DFT results

Task: estimate the rev-vdW-DF2 result for Ta2P3 (P-6m2) (on the lattice of Mo2P3).
Answer: computed band gap 0.0 eV

Task: estimate the HISS result for ZrGe4SiN8 (R3m).
Answer: computed band gap 3.4 eV